formula, case, functional, remark, mean polar displacement of Ti along a [Å], mean polar displacement of Ti along b [Å], mean polar displacement of Ti along c [Å]
Ruddlesden-Popper form of Sr₄Ti₃O₁₀, "(001) film at +2% biaxial strain, space group Aea2, the ideal Ruddlesden-Popper cell's axes a ≤ b", DFT-PBEsol, not checked against measurements, 0.095, 0.095, 0.000
perovskite SrTiO3 with 1 Mg for Sr in 8 formula units, "stress-free, space group Amm2, pseudocubic axes a ≤ b ≤ c", DFT-PBEsol, not checked against measurements; omits the quantum motion that keeps real SrTiO3 non-polar; includes local shifts around the defects, 0.000, 0.115, 0.115
rutile TiO2 with 1 Ga for Ti and 1 Ta for Ti in 8 formula units, "lowest arrangement found, stress-free, space group Cm, the ideal rutile cell's axes a ≤ b", DFT (LDA), not checked against measurements; undoped rutile TiO2 comes out much too soft; includes local shifts around the defects, 0.016, 0.016, 0.029
rutile cell of 8 TiO₂ formula units in which 1 Al and 1 Ta occupy Ti sites, "lowest arrangement found, (110) film clamped to the lattice of SnO2, space group Cm, the ideal rutile cell's axes a ≤ b", r2SCAN+rVV10, not checked against measurements; functionals give different space groups; for one orientation of the dopants; undoped rutile TiO2 comes out much too soft; includes local shifts around the defects, 0.079, 0.079, 0.229